Q: What does vdW-DF-C09 give for the VIr₅(100) surface (No. 65) (slab thickness = 7.6 Å)?
A: The work function is 5.1 eV.

Task: estimate the r2SCAN result for a (110) film of Cr3Pd2 (about 8 Å thick).
Answer: work function 4.8 eV